PET-OMat-S (machine-learned potential) run on OsP4 (osmium tetraphosphide) (C2221, no. 20) finished: ΔEf = -0.36 eV per atom
optPBE-vdW run on La3Se2SF3 (R32), on the lattice of Y3Se2SF3 finished: computed Eg = 1.23 eV
HSE06 hybrid DFT run on Mg2Zn2S3Te (P3m1, no. 156), pressurized to 2 GPa finished: lowest Γ-point phonon frequency excluding acoustic modes (imaginary reported as negative) = 37.65 cm^-1
MACE-MPA-0 (machine-learned potential) run on Ti4AuAsO2 (P-6m2, no. 187) (remark: doubtful: it relaxed to a cell whose proportions differ from the given one's by over 8%) finished: cell volume per atom = 13.1 A^3/atom
r2SCAN meta-GGA run on Sc6AsP2S3 (C2/m, no. 12) finished: ρ_calc = 3.743 g/cc, mean nearest-neighbour (NN) spacing = 2.620 Å, a = 6.484 Å, b = 11.23 Å, cell parameter along the c axis = 6.496 Å, angle β between the conventional lattice vectors a and c = 109.4 °
r2SCAN meta-GGA run on Cu2ZnI4 (P-42m, no. 111) finished: static dielectric constant ε0 = 6.8
r2SCAN meta-GGA run on CoNi3Cu2Sn2 (Fmmm, no. 69), pressurized to 3 GPa finished: a = 7.043 Å, b = 7.557 Å, cell parameter along the c axis = 7.607 Å, ρ_calc = 9.835 g/cc, mean nearest-neighbour (NN) spacing = 2.583 Å, shortest bond length from Ni to its first coordination sphere = 2.583 Å
PET-OMat-S (machine-learned potential) run on TiTaW2 (F-43m) finished: polycrystalline P-wave velocity = 4.173 km s⁻¹, polycrystalline shear wave velocity = 1.575 km s⁻¹, θD from the mean sound velocity = 208.5 K
HSE06 hybrid DFT run on YAu2Si2 (I4/mmm, no. 139) (remark: without LO-TO splitting) finished: highest phonon wavenumber at q = 0 (without LO–TO splitting) = 498 cm^-1
optB88-vdW run on Ca2Rh3Ni (R-3m, no. 166) (remark: doubtful: it includes the strain energy of another functional's geometry) finished: ΔEf = -0.51 eV per atom
r2SCAN meta-GGA run on RbHgBiBrCl5 (P1, no. 1) finished: highest zone-center phonon frequency of the computed cell = 248.2 cm^-1, energy of mixing ΔE_mix (reference states: RbHgBiBr6 and RbHgBiCl6, both in space group P312) = -2.109 meV per atom
r2SCAN meta-GGA run on LuSc3N2O3 (Cm, no. 8) finished: ρ_calc = 5.550 g/cc, mean nearest-neighbour (NN) spacing = 2.087 Å, a = 10.39 Å, b = 3.197 Å, cell parameter along the c axis = 8.222 Å, angle β between the conventional lattice vectors a and c = 122.3 °
HSE06 hybrid DFT run on Y3InN (Pm-3m, no. 221), +1.5% (001) biaxial strain finished: computed Eg = 0.00 eV
r2SCAN meta-GGA run on RbKLi2Se2 (P4mm, no. 99), -1.5% (110) biaxial strain finished: static dielectric constant ε0 = 7.8
r2SCAN meta-GGA run on BaCa2F6 (Immm) finished: me* = 0.56 m₀
MACE-MPA-0 (machine-learned potential) run on Zr8Pd (I4/mmm, no. 139) finished: c11 = 75.79 GPa, c12 = 125.8 GPa, c13 = 81.22 GPa, c33 = 109.3 GPa, c44 = 34.09 GPa